{"formula": "Li1 O7 P2 W1", "sg": "P21, monoclinic", "xc": "r2SCAN+U", "magnitude of m_s(W) with SOC [μ_B]": 1.50, "total m_s (with SOC) [μB per formula unit]": 2.96}
{"formula": "Cl2 Cu1 I2 Rb2", "sg": "Cmce, orthorhombic", "xc": "r2SCAN+rVV10", "magnitude of m_s(Cu) with SOC [μ_B]": 0.47}
{"formula": "Ni1 Pt2", "sg": "Cmcm, orthorhombic", "xc": "DFT-r2SCAN", "magnitude of m_s(Ni) with SOC [μ_B]": 0.97, "total m_s (with SOC) [μB per formula unit]": 1.41}
{"formula": "Ba1 Eu2 I6", "sg": "P-31m, trigonal", "xc": "r2SCAN+rVV10", "magnitude of m_s(Eu) with SOC [μ_B]": 6.91, "total m_s (with SOC) [μB per formula unit]": 13.96}
{"formula": "Cs2UBr5Cl", "sg": "I4mm", "xc": "r2SCAN+U", "magnitude of m_s(U) with SOC [μ_B]": 1.78, "total m_s (with SOC) [μB per formula unit]": 1.90}
{"formula": "Br5 Cs2 I1 U1", "sg": "I4mm, tetragonal", "xc": "r2SCAN+U", "magnitude of m_s(U) with SOC [μ_B]": 1.84, "total m_s (with SOC) [μB per formula unit]": 1.90}
{"formula": "Na2 Pa1 Se6 Sr3", "sg": "C2/m, monoclinic", "xc": "r2SCAN+rVV10", "magnitude of m_s(Pa) with SOC [μ_B]": 0.91, "total m_s (with SOC) [μB per formula unit]": 0.93}
{"formula": "Bi1 Rh1 Sr3", "sg": "C2/m, monoclinic", "xc": "r2SCAN+rVV10", "magnitude of m_s(Rh) with SOC [μ_B]": 0.23}
{"formula": "H1 I6 Np1", "sg": "C2/m, monoclinic", "xc": "r2SCAN+rVV10", "magnitude of m_s(Np) with SOC [μ_B]": 2.57}
{"formula": "Br4 Fe1 Fr1", "sg": "P21/c, monoclinic", "xc": "r2SCAN+U+rVV10", "magnitude of m_s(Fe) with SOC [μ_B]": 3.88}
{"formula": "Ir1 Mn1 Pt14", "sg": "Amm2, orthorhombic", "xc": "DFT-r2SCAN", "magnitude of m_s(Mn) with SOC [μ_B]": 4.06, "magnitude of m_s(Ir) with SOC [μ_B]": 0.15}
{"formula": "Cs3 Pa1 Se3", "sg": "C2/m, monoclinic", "xc": "r2SCAN+rVV10", "magnitude of m_s(Pa) with SOC [μ_B]": 0.52, "total m_s (with SOC) [μB per formula unit]": 0.98}
{"formula": "Cu2 F9 Pb1 Tl3", "sg": "C2/m, monoclinic", "xc": "DFT-r2SCAN", "magnitude of m_s(Cu) with SOC [μ_B]": 0.73}
{"formula": "Ga5 Pd1 U1", "sg": "P4/mmm, tetragonal", "xc": "DFT-r2SCAN", "magnitude of m_s(U) with SOC [μ_B]": 2.04}
{"formula": "I8 Na2 Pb1 Pu1", "sg": "P2/m, monoclinic", "xc": "r2SCAN+U", "magnitude of m_s(Pu) with SOC [μ_B]": 4.24}
{"formula": "Ce3 N8 Pu1 Sr4", "sg": "R-3m, rhombohedral", "xc": "DFT-r2SCAN", "magnitude of m_s(Pu) with SOC [μ_B]": 3.46, "total m_s (with SOC) [μB per formula unit]": 3.83}
{"formula": "Ir1 O7 Sc3", "sg": "C2221, orthorhombic", "xc": "DFT-r2SCAN", "magnitude of m_s(Ir) with SOC [μ_B]": 0.74}
{"formula": "Cl2 O2 Pu1", "sg": "Pnma, orthorhombic", "xc": "DFT-r2SCAN", "magnitude of m_s(Pu) with SOC [μ_B]": 1.49, "total m_s (with SOC) [μB per formula unit]": 1.88}
{"formula": "PuIrH3", "sg": "P-1", "xc": "DFT-r2SCAN", "magnitude of m_s(Pu) with SOC [μ_B]": 4.20, "total m_s (with SOC) [μB per formula unit]": 4.85}
{"formula": "Pa1 Rb2 Te4 Y1", "sg": "P2/m, monoclinic", "xc": "r2SCAN+rVV10", "magnitude of m_s(Pa) with SOC [μ_B]": 1.35}
{"formula": "Co2 Hf2 Si3 Zr1", "sg": "Cmcm, orthorhombic", "xc": "DFT-r2SCAN", "magnitude of m_s(Co) with SOC [μ_B]": 0.71, "total m_s (with SOC) [μB per formula unit]": 1.44}
{"formula": "Rb3Ac2US6", "sg": "C2/m", "xc": "r2SCAN+rVV10", "magnitude of m_s(U) with SOC [μ_B]": 2.51, "total m_s (with SOC) [μB per formula unit]": 2.89}
{"formula": "Rh2FeSn", "sg": "Fm-3m", "xc": "DFT-r2SCAN", "magnitude of m_s(Rh) with SOC [μ_B]": 0.31, "magnitude of m_s(Fe) with SOC [μ_B]": 3.36}
{"formula": "LaCm4N5", "sg": "I4, tetragonal", "xc": "DFT-r2SCAN", "Cm spin moment magnitude (with SOC) [μ_B]": 6.21, "total m_s (with SOC) [μB per formula unit]": 27.29}